DFT results

HSE12s gives a freestanding sheet of monoclinic TiS2I2 (space group No. 12) (thickness of 3 layers) a calculated lowest direct bandgap of 1.811 eV.

DFT (LDA) predicts that the (100) face of monoclinic Pb3Sn2Se2Te3 (space group No. 12) (t_film = 6.4 Å) (remark: doubtful: it includes the strain energy of another functional's geometry) has a specific surface energy of 0.5 J m-2.

DFT-PBEsol gives the (100) face of monoclinic ordered Cd0.4Zn0.6S (space group No. 5) (t_film = 13.2 Å) an ionisation energy of 5.7 eV.

DFT-PBEsol predicts that the (11-20) face of rhombohedral BaAu3Si (space group No. 160) (t_film = 10.1 Å) (remark: doubtful: the cells may differ in a second way, such as a distortion that only some of them made, so their differences needn't come from the stated change) has an electron work function of 4.0 eV.

hybrid DFT (HSE06) predicts that the neutral V_Br defect in a sheet of YHBrI (36-site supercell, all Δμ = 0 relative to the elemental phases) has a defect formation enthalpy ΔH_f of 3.7 eV.

DFT-PBEsol predicts that orthorhombic ZrVCo (space group No. 74) has an average volume per atom of 15 Å3/atom.

r2SCAN+rVV10 predicts that monoclinic Te2BiAsCl2 (space group No. 8) (remark: doubtful: it includes the strain energy of another functional's geometry) has a formation energy per atom of -0.5 eV per atom.

hybrid DFT (HSE06) gives the (100) face of tetragonal Ag4Cu (space group No. 129) (t_film = 11.4 Å) (remark: doubtful: it includes the strain energy of another functional's geometry) a specific surface energy of 1.0 J m-2.

HISS+SOC predicts that the (100) face of orthorhombic Ba2MgAsSb (space group No. 36) (t_film = 7.1 Å) (remark: doubtful: it includes the strain energy of another functional's geometry) has a specific surface energy of 0.8 J m-2.

GLLB-SC predicts that Hf2ZrS3Se3 (space group R3) has a reciprocal of the direction-averaged inverse hole effective mass of 0.359 m_0.

DFT (r2SCAN) predicts that CaY2Au2CuIn3 (space group Amm2) has a formation energy per atom of -0.7 eV per atom.

vdW-DF2 predicts that MnCuPt8Pd6 (space group Cmmm) has a N(E) within ~0.4 eV of E_F of 1.155 states/eV per atom, a spin polarisation in the vicinity of the Fermi level of 7.55 % and a largest single-site spin moment (m_max) of 3.506 μ_B.

hybrid DFT (HSE06) predicts that orthorhombic MgCd2Se3 (space group No. 44) has a calculated lowest direct bandgap of 2.131 eV.

DFT (r2SCAN) gives the (100) face of tetragonal AuAg2SiSe4 (space group No. 121) (t_film = 8.7 Å) an average distance from each atom to its closest neighbor of 2.367 Å, a separation of the film's two opposite outermost atomic planes of 8.699 Å and a shortest nearest-neighbor distance of 2.218 Å.

BEEF-vdW gives a sheet of VSn2S4Se2 (space group C2/m) (1 layer) a N(E) within ~0.2 eV of E_F of 0.380 states/eV per atom, a spin polarisation in the vicinity of the Fermi level of 87.06 % and a largest single-site spin moment (m_max) of 1.075 μ_B.

DFT (r2SCAN) predicts that the neutral V_F defect in cubic Fr2RbGaF6 (space group No. 225) (30-site supercell, all Δμ = 0 relative to the elemental phases) has a defect formation enthalpy ΔH_f of 6.0 eV.

optB88-vdW gives the (010) face of monoclinic LaY5Bi6 (space group No. 12) (t_film = 13.4 Å) a N(E) within ~0.2 eV of E_F of 0.299 states/eV per atom.

hybrid DFT (HSE06) predicts that Zn substituting for Mg (site 3 of 5) in Mg15Sc (space group P-6m2) (1 in 45) has a substitutional energy of -0.1 eV.

DFT-PBEsol gives the neutral Ag_S defect (5-fold site) in rhombohedral Ag3Bi3ZrS8 (space group No. 166) (30-site supercell, all Δμ = 0 relative to the elemental phases) a defect formation enthalpy ΔH_f of 2.1 eV.

DFT (r2SCAN) predicts that the (11-20) face of hexagonal ordered ScSe0.5S0.5 (space group No. 194) (t_film = 9.2 Å) has a N(E) within ~0.4 eV of E_F of 0.570 states/eV per atom.

WC predicts that the (101) face of tetragonal Pd4As (space group No. 114) (t_film = 7.6 Å) has a calculated electronic band gap of 0.0 eV.

DFT (r2SCAN) predicts that the (010) surface of Ir5RhAl6 (space group Cmmm) (12.7 Å film) has a specific surface energy of 2.0 J m-2.

BLYP predicts that the (100) face of tetragonal TaRh2Zn (space group No. 139) (t_film = 8.1 Å) (remark: doubtful: it includes the strain energy of another functional's geometry) has a specific surface energy of 1.5 J m-2.

DFT (r2SCAN) gives the (001) face of orthorhombic MoNi2 (space group No. 63) (t_film = 8.3 Å) a N(E) within ~0.2 eV of E_F of 0.862 states/eV per atom.